We ran TPSS on Zr3W (Immm) and found that its density of states N(E) averaged over approximately E_F ± 0.2 eV is 1.079 states/eV per atom and its mean Fermi speed is 3.628 10⁵ m/s.
We ran rev-vdW-DF2+SOC on tetragonal MnFe3Se4 (P-42m, tetragonal) and found that its density of states N(E) averaged over approximately E_F ± 0.2 eV is 1.084 states/eV per atom, its highest spin moment of any atom is 2.174 μ_B and its largest orbital moment magnitude on any atom is 0.125 μ_B.